First-principles data

YNi2Ga2B [P4/mmm, No. 123] by DFT (r2SCAN) -> nearest neighbours (Ni–B) 1.99 Å, nearest neighbours (Ni–Ga) 2.44 Å, nearest neighbours (Y–B) 2.68 Å
Y2Te5O13 [P-1, No. 2] by r²SCAN+rVV10 -> nearest neighbours (Te–O) 1.86 Å, nearest neighbours (Y–O) 2.20 Å
Fe(CO3)(O2) [P1, No. 1] by r²SCAN+U+rVV10 -> nearest neighbours (C–O) 1.27 Å, nearest neighbours (O–O) 1.29 Å, nearest neighbours (Fe–O) 1.98 Å
Ba2Pd2Al3 [C2/m, No. 12] by DFT (r2SCAN) -> nearest neighbours (Pd–Al) 2.60 Å, nearest neighbours (Ba–Pd) 3.28 Å
Zn4B6O12Se [I-43m, No. 217] by DFT (r2SCAN) -> nearest neighbours (B–O) 1.48 Å, nearest neighbours (Zn–O) 1.96 Å, nearest neighbours (Zn–Se) 2.36 Å
Sc2VInC [P4/mmm] by DFT (r2SCAN) -> nearest neighbours (V–C) 2.04 Å, nearest neighbours (Sc–C) 2.29 Å, nearest neighbours (Sc–In) 3.06 Å
Lu3U2O10 [C2/m, No. 12] by r²SCAN+U -> nearest neighbours (U–O) 2.16 Å, nearest neighbours (Lu–O) 2.29 Å
Ru2WAl [Fm-3m, No. 225] by DFT (r2SCAN) -> nearest neighbours (Ru–Al) 2.64 Å, nearest neighbours (Ru–W) 2.64 Å
CdAl2SeS3 [P1, No. 1] by DFT (r2SCAN) -> nearest neighbours (Al–S) 2.26 Å, nearest neighbours (Al–Se) 2.39 Å, nearest neighbours (Cd–S) 2.55 Å
Ni2SnSe3 [P-3m1, No. 164] by DFT (r2SCAN) -> nearest neighbours (Ni–Se) 2.36 Å, nearest neighbours (Ni–Sn) 2.74 Å
Ag2CuNiF6 [P21/c, No. 14] by r²SCAN+U -> nearest neighbours (Cu–F) 1.92 Å, nearest neighbours (Ni–F) 1.98 Å, nearest neighbours (Ag–F) 2.43 Å
La6Rh2Ir [P21/c] by DFT (r2SCAN) -> nearest neighbours (La–Ir) 2.79 Å, nearest neighbours (La–Rh) 2.84 Å